When O7Pb3Ti2 (I4/mmm, No. 139) is calculated with vdW-DF-cx, the mean atomic volume is 13 Å³/atom.
We ran DFT (r2SCAN) on interstitial O in Y2PtGe (P21/m) and found that its binding energy (BE) of one additional O atom is 4.02 eV, its volume occupied by a single inserted O atom is 8.8 Å³ and its Δμ_tot of the cell upon incorporation of a single O atom is 0.00 μ_B.
We ran DFT (r2SCAN) on the (311) surface of Cu4HfMg (F-43m, No. 216) and found that its surface energy is 1.8 J m⁻².
We ran DFT (r2SCAN) on the (101) surface of YPd2Si2 (I4/mmm) and found that its surface energy is 1.7 J m⁻².
We ran hybrid DFT (HSE06) on Cu2Rb2SnTe4 (Ibam, No. 72) and found that its computed energy gap is 1.2 eV.
We ran a search for surface states (r²SCAN) on cubic perovskite strontium metasilicate and found that its computed band gap narrowing due to unoccupied surface states is 0.00 eV, its computed extension of filled surface states into the gap from the valence band edge is 0.17 eV and its computed portion of the bandgap spanned by surface states is 0.17 eV.
When Bi3Nd10Te3 (P-62m, No. 189) is calculated with r²SCAN+rVV10, the formation energy per atom is -1.1 eV atom⁻¹.
When the (10-11) surface of HfCu2 (P6/mmm) is calculated with RPBE, the RPBE adsorption energy of H is -0.474 eV.